Computed values

β-cristobalite SiO2 (space group I-42d) by GLLB-SC → computed E_g 10.31 eV; vs experimental value: SiO2 (phase not stated): band gap 9.0 eV (indirect)
Mg2Zn2S2TeSe (space group Pm) by DFT-PBEsol → computed smallest direct gap 0.977 eV
Ag5Pd4 (space group C2/m), +1.5% (001) biaxial strain by DFT (r2SCAN) → density of electronic states g(E) within roughly 0.2 eV on either side of the Fermi level 0.321 states/eV per atom, energy relative to the unstrained structure 3.476 meV/atom, average in-plane stress (tensile positive) 2.177 GPa
ZrTe2, isolated sheet by DFT-PBEsol → workfunction 4.89 eV
In2Pb (space group Fm-3m) by DFT-PBEsol (remark: without LO-TO splitting) → maximum zone-center phonon frequency (no LO-TO splitting) 90 1/cm
Ge2TiSiO8 (space group Pmmm) by MACE-MPA-0+D3(BJ) (machine-learned potential) → Voigt–Reuss–Hill shear modulus 140.4 GPa, E_Hill 349.9 GPa, ν_H 0.246, isotropic aggregate V_P 8.980 km s⁻¹, v_t (polycrystal) 5.213 km s⁻¹, elastic-constant Debye temperature T_D 817.4 K
Hf6NO (space group P3) by OFR2 → density of electronic states g(E) within roughly 0.4 eV on either side of the Fermi level 0.523 states/eV per atom
NbSeBr2 (space group C2) by HSE06+D3 (remark: doubtful) → electron effective mass m* 1.46 m₀
CaSrSe4 (space group C2/m) by MACE-MPA-0 (machine-learned potential) → ΔE_f -1.27 eV atom⁻¹
SnTaTi2 (space group P4_2/mmc), -1% (001) biaxial strain by hybrid DFT (HSE06) → computed E_g 0.00 eV
CH3SiNO (space group Pnma), P = 4 GPa by MACE-MPA-0+D3(BJ) (machine-learned potential) → volume per atom 10.8 Å3/atom
inverse Heusler CoFe2Ge, -1% (110) biaxial strain by DFT (r2SCAN) → density of electronic states g(E) within roughly 0.2 eV on either side of the Fermi level 0.653 states/eV per atom, average Fermi velocity 3.685 10⁵ m/s, spin polarization P close to the Fermi level -37.36 %, maximum site-projected spin moment 2.810 μ_B, energy relative to the unstrained structure 3.010 meV/atom, average in-plane stress (tensile positive) -3.862 GPa
polar orthorhombic HfO2 (space group Pca2_1), -2.25% strain applied along the [001] axis by DFT-PBEsol → electron effective mass m* 1.68 m₀
Cd2SnGeP2As2 (space group C2) by DFT (r2SCAN) → length of lattice vector a 8.391 Å, b lattice parameter 11.47 Å, c 5.910 Å, calculated density 5.147 g/cm³, mean NN distance 2.454 Å, conventional-cell β 134.6 degrees
Pd8Ta (space group I4/mmm) by PET-OMat-S (machine-learned potential) (remark: without LO-TO splitting) → maximum zone-center phonon frequency (no LO-TO splitting) 204 1/cm
massicot (PbO) by rev-vdW-DF2 → median photon energy hν for optical transitions 4.645 eV
RbNa5As2 (space group Immm), +1% biaxial strain in the (010) plane by DFT (r2SCAN) → energy relative to the unstrained structure 0.616 meV/atom, average in-plane stress (tensile positive) 0.349 GPa
RhSr2CdO5 (space group Immm) by hybrid DFT (HSE06) (remark: doubtful: it includes the strain energy of another functional's geometry) → ΔE_f -1.60 eV atom⁻¹
Ni5Zn (space group Cmmm) by hybrid DFT (HSE06) → magnetic moment per atom 0.57 Bohr magnetons per atom
LiFeS2 (space group I-42d) by AK13 → electron effective mass m* 2.04 m₀
HgPd2MgSr (space group I-4m2), in the unit cell of SrMgPd2Zn by hybrid DFT (HSE06) → computed E_g 0.00 eV
Ni2FeTa (space group P4/mmm) by r2SCAN+SOC → magnetic moment per atom 0.23 Bohr magnetons per atom
AlW2NbC2 (space group P6_3/mmc), in the unit cell of ZrW2AlC2 by DFT (r2SCAN) (remark: doubtful: the average over energy may be far from the value at the Fermi level itself, and can even change the other way) → density of electronic states g(E) within roughly 0.4 eV on either side of the Fermi level 0.525 states/eV per atom
Rb2KHg3Sb2 (space group R-3m) by hybrid DFT (HSE06) → density of electronic states g(E) within roughly 0.2 eV on either side of the Fermi level 0.677 states/eV per atom
Ru3NbO8 (space group C2/m), P = 20 GPa by DFT (r2SCAN) → largest Nb–ligand distance in the first coordination shell 1.969 Å, relative volume change -7.402 %
TiAg3F7 (space group R3m) by PET-MAD-S 1.6 (machine-learned potential) → Voigt–Reuss–Hill shear modulus 18.02 GPa, E_Hill 49.56 GPa, c11 89.11 GPa, c12 48.72 GPa, c13 54.81 GPa, c33 102.3 GPa
3R-Ta2CS2 (space group R-3m), +3% biaxial strain in the (0001) plane, other dimensions held by DFT (LDA) → density of electronic states g(E) within roughly 0.2 eV on either side of the Fermi level 0.303 states/eV per atom
CdNi2Co (space group P4/mmm) by DFT-PBEsol → c12 99.85 GPa, c13 147.1 GPa, c33 206.1 GPa, c44 97.06 GPa, maximum site-projected spin moment 1.772 μ_B, ν_H 0.322
CaF2 (space group Pnma) by DFT (LDA) → bulk elastic modulus 104 GPa; vs experimental value: bulk modulus 74.5 GPa (PbCl2 type)
AlIn3P2Sb2 (space group P-4m2) by MACE-MPA-0 (machine-learned potential) → lowest optical phonon frequency at Γ (imaginary shown as negative) 38.88 1/cm
GaMg (space group C2/m), +1.6% strain applied along the [001] axis by BEEF-vdW → density of electronic states g(E) within roughly 0.2 eV on either side of the Fermi level 0.402 states/eV per atom, average Fermi velocity 10.42 10⁵ m/s
Cu5Co (space group P2/m) by DFT-PBEsol → isotropic aggregate V_P 5.378 km s⁻¹, v_t (polycrystal) 2.718 km s⁻¹, elastic-constant Debye temperature T_D 406.2 K